Task: estimate the r²SCAN+rVV10 result for the reaction Ge2H6(g) → GeH3* + GeH3* (dissociative adsorption; the two halves go to facing atoms of two dimer rows) at whichever two nearby dimer atoms give the lowest path (bare Ge and bare Ge) on clean Ge(001)-2×1, strained by −3.0% in its plane (2.41 nm² cell) (remark: this method missed its lab check on barriers).
Answer: surface reaction barrier from the adsorbed reactant, E$_{act}$ 0.62 eV, energy of the transition state above the separated reactants 0.01 eV, energy barrier of the reverse step 1.49 eV and effective energy barrier (largest climb from any state to any later state on the path) 0.62 eV